Calculated properties

According to DFT-r2SCAN, GaAs (F-43m) with Ge on 1.56% of the Ga sites (3.4×10²⁰ cm⁻³) (periodic array of neutral dopants, at the undoped r2SCAN lattice, no spin-orbit coupling) (remark: not checked against measurements; the sampled k-points may miss some valleys) has a Fermi level above the conduction band edge (undoped host with as many electrons in jellium) of 0.623 eV.
According to DFT-r2SCAN, P63mc GaN containing 1.2×10²¹ cm⁻³ of Sn_Ga substitutional defects (2.78% of Ga sites) (periodic neutral impurities, r2SCAN lattice of the undoped host, spin-orbit coupling neglected) (remark: not checked against measurements) has a Fermi level above the conduction band edge of 1.256 eV.